DFT results

Calculations on Sr on Hf's site in HfO2 [Pca21] (charge -1, spin 1/2, about C1 symmetry, nucleus: Hf with 7 O at 2.02 to 2.27 Å, 4.0 Å from the atom with the most spin) with r2SCAN on HSE06 geometries (remark: this charge is never the stable one; the electron may be partly the host's own; the isotropic part lacks core polarization) yield an isotropic hyperfine coupling constant of ¹⁷⁷Hf of 14.6 MHz and a ¹⁷⁷Hf dipolar HFC A_dip (A∥ = A_iso + 2A_dip) of 4.99 MHz.